| Formula | System | Method | Remark | ⁶⁷Zn principal hyperfine coupling constant (smallest in magnitude) [MHz] | ⁶⁷Zn principal hyperfine coupling constant (intermediate in magnitude) [MHz] | ⁶⁷Zn HFC tensor eigenvalue of greatest magnitude [MHz] |
|---|---|---|---|---|---|---|
| zincite (zinc(II) oxide) | complex formed by Li replacing Zn and Li replacing Zn, charge -1, spin 1/2, about C1 symmetry, nucleus: Zn with 4 O at 1.93 to 1.99 Å, 3.55 Å from the atom with the most spin | hybrid DFT (HSE06) | the isotropic part lacks core polarization | -1.56 | -1.75 | -1.94 |